formula  space group  case  theory  remark  result
amorphous SiO<sub>2</sub> with a surface OH density of 4.1 nm⁻²  -  etch step (*O)3Si(OH) + H2O(g) + NH3(g) → (*O)2Si(OH)2 + *OH + NH3(g) (H2O breaking the Si-O back bond, with NH3 as the proton's relay), at the Si atom initially coordinated to four O atoms at 1.59, 1.62, 1.64 and 1.65 Å, breaking the 1.62 Å bond, 1.45 nm² supercell  HSE06-D3(BJ)//r²SCAN+rVV10 with a ωB97M-V cluster correction  not checked against measurements; one patch of a glass that a learned potential made; one site of one small amorphous model; the surface is metastable, as it has a lower form  coadsorption energy E<sub>coads</sub> of both reactant molecules (negative = bound) -1.50 eV; ΔE (separated reactants → separated products) 0.22 eV; E(adsorbed products) − E(separated reactants) -0.54 eV
O-vacancy defect in low-density a-InGaZnO<sub>4</sub> (4.75 g cm⁻³)  -  average for O sites with 3 In nearest neighbors  r2SCAN  a learned potential made the glass; not checked against measurements  ΔE relative to the O-site average, q = +2 -0.25 eV
isolated neutral W–Pt atom pair  -  energetically lowest electronic state obtained  scalar-relativistic r²SCAN  -  HOMO energy at 1 Å -3.98 eV; HOMO energy at 1.1 Å -4.51 eV; HOMO energy at 1.2 Å -4.25 eV; HOMO energy at 1.3 Å -3.95 eV; HOMO energy at 1.4 Å -3.66 eV; HOMO energy at 1.5 Å -3.83 eV
the gas-phase abstraction Rh(EtCp)(chd) + H → Rh(cyclo[C(CH2CH2)CHCHCHCH])(chd) + H2  -  chd: 1,3-cyclohexadiene  transition-state theory with Eckart tunneling on PW6B95-D3(BJ)//ωB97X-D3(BJ)  not checked against measurements; the pair may be trapped as a complex  log10 of the high-pressure-limit rate constant (cm³ molecule⁻¹ s⁻¹) at 100 °C -15.1; log10 of the high-pressure-limit rate constant (cm³ molecule⁻¹ s⁻¹) at 200 °C -14.3; log10 of the high-pressure-limit rate constant (cm³ molecule⁻¹ s⁻¹) at 300 °C -13.7; log10 of the high-pressure-limit rate constant (cm³ molecule⁻¹ s⁻¹) at 400 °C -13.2
bare W(110)  -  reaction MoO2(acac)2 → C10H13MoO6* + H* (by C-H scission; MoO2(acac)2 = bis(acetylacetonato)dioxomolybdenum), 1.48 nm² cell  RPBE//r²SCAN+rVV10  r2SCAN+rVV10 missed its lab check on barriers; other bonds change too  transition-state energy relative to the separated reactants -2.04 eV; greatest barrier out of a local minimum on the reaction path 0.31 eV
bare TiN(100)  -  reaction MoOCl4 → MoOCl3* + Cl* at a full inhibitor layer of butanal (bound by butanal → C4H7O* + ½ H2; 5.6 per nm²), less one molecule per cell,, 1.78 nm² cell  rev-vdW-DF2//r²SCAN+rVV10  not checked against measurements; other bonds change too  reaction energy before product desorption, relative to the separated reactants -2.40 eV
Mo(NH<sub>3</sub>)Br<sub>3</sub>* decomposition to Mo(NH<sub>2</sub>)Br<sub>3</sub>* + H* over Mo/N-terminated β-Mo<sub>2</sub>N(001)  -  -  optB88-vdW//rev-vdW-DF2  the same calculation in rev-vdW-DF2 missed its lab check; the barrier may be far too high, as the path may not begin at the reactant's lowest pose  activation energy (E<sub>a</sub>) relative to the adsorbed reactant state 0.78 eV
C interstitial solute at the 86° (8 -9 1 5)/(4 -3 -1 -15) asymmetric GB in hcp-Ru  -  site no. 71 of 84 in order of increasing energy from a machine-learning potential, 0.97 solutes per nm²  PBEsol  not checked against measurements  ΔE<sub>seg</sub> (reference: solute at its most stable site in bulk Ru, negative = favourable) -0.19 eV
the gas-phase reaction AsH2(NEtMe) → AsH2(NHMe) + C2H4  -  -  ωB97M-V//PBE0-D3(BJ)  not checked against measurements  heat of reaction at 298 K (ΔH, negative if exothermic) 77.5 kJ mol⁻¹; Gibbs free energy of reaction at 298 K and 1 bar 29 kJ mol⁻¹; Gibbs free energy of reaction at 500 K and 1 bar -4 kJ mol⁻¹; Gibbs free energy of reaction at 700 K and 1 bar -38 kJ mol⁻¹
orthorhombic YPdGa  Pnma  r2SCAN-relaxed structure, b < a < c  PBEsol + Boltzmann transport with a constant mean free path  the same calculation in r2SCAN missed its lab check  n<sub>H</sub>(295 K) from the magnitude of the mean Hall coefficient 5.81 ×10²² cm⁻³; Hall mobility at 295 K normalized to a 1 nm mean free path 0.703 cm² V⁻¹ s⁻¹
CH<sub>3</sub>C(CH<sub>2</sub>)OH adsorbed at the Si-terminated (011) face of MnP-structured RhSi, with axes b < a < c  -  -  detailed balance with unit sticking on rev-vdW-DF2  this method missed its lab check on binding energies  base-10 logarithm of the desorption rate constant in s⁻¹ at 200 °C 5.6; base-10 logarithm of the desorption rate constant in s⁻¹ at 300 °C 7.6; base-10 logarithm of the desorption rate constant in s⁻¹ at 400 °C 8.9
gas-phase reaction ZnClI → ZnI + Cl  -  -  ωB97M(2)//PBE0-D3(BJ)  -  bond strength as the dissociation enthalpy at T = 298 K 422.7 kJ mol⁻¹